Computed values

Calculations on elemental silicon with DFT-r2SCAN yield a longitudinal acoustic velocity (polycrystalline average) of 9.050 km s⁻¹, a polycrystalline shear wave velocity of 5.467 km s⁻¹ and a Θ<sub>D</sub> (elastic) of 661.6 K. In experiments on it, the longitudinal speed of sound is 9.1 km/s, the transverse speed of sound is 5.5 km/s and the Debye temperature is 647 K.